Simulation summary

tetragonal Cs$_{3}$MgH$_{5}$ (space group I4/mcm), bismuth atom occupying a magnesium lattice site (Bi$_{\mathrm{Mg}}$), 1/4 substitution by vdW-DF2 (remark: doubtful: it includes the strain energy of another functional's geometry) -> substitution energy 3.61 eV
CuIrGeS4 (space group Imma), Al substituting for Ge, 1 in 4 by MACE-MPA-0 (machine-learned potential) -> substitution energy -1.79 eV